First-principles data

SCAN run on chalcopyrite CuGaSe2 [I-42d, no. 122], Pb(Ga) defect, 1 out of 8 (remark: doubtful: it includes the strain energy of another functional's geometry) finished: substitution energy = 1.59 eV
r2SCAN meta-GGA run on In4PAs3 [Pmm2, no. 25], S(As) defect (site 1 of 2), 1 out of 12 (remark: doubtful: it includes the strain energy of another functional's geometry) finished: substitution energy = 0.21 eV
DFT-LDA run on Cu3TeS3Cl [R3m, no. 160], Se(Cl) defect, 1 out of 4 finished: substitution energy = 1.63 eV
DFT (PBEsol) run on MgCuAs [P4/nmm, no. 129], Te(As) defect, 1 out of 8 finished: substitution energy = 0.84 eV
PET-OMat-S+D3(BJ) (machine-learned potential) run on Hf2Sn2S3Se5 [Pm, no. 6], Te(Se) defect (site 2 of 5), 1 out of 10 finished: substitution energy = 0.61 eV
DFT (PBE) run on Pt2Ga3 [P-3m1, no. 164], Au(Pt) defect, 1 out of 12 (remark: doubtful: it includes the strain energy of another functional's geometry) finished: substitution energy = 1.06 eV
DFT-LDA run on hexagonal CdS, Br(S) defect, biaxial ε∥ = +0.75% on (0001), doping level 1/18 finished: substitution energy = 0.62 eV
PET-MAD-S 1.6 (machine-learned potential) run on CaPbMo2O8 [I-4, no. 82], vanadium on the Mo site (site 1 of 2), 1 out of 4 finished: substitution energy = 0.54 eV
r²SCAN+rVV10 run on ScGaAlInO6 [R3, no. 146], Zn(Al) defect, 1 out of 4 finished: substitution energy = 6.22 eV
MACE-MPA-0 (machine-learned potential) run on TaZrCN [P4/mmm, no. 123], Se(N) defect, 1 out of 8 finished: substitution energy = 4.00 eV
rev-vdW-DF2 run on NbWSe2Te2 [P-6m2, no. 187], Cr(W) defect, 1 out of 4 finished: substitution energy = 0.05 eV
PBE+D3(BJ) run on Mo4S5Te3 [P3m1], Ta substituting for Mo (site 4 of 4), 1 in 16 finished: substitution energy = -0.06 eV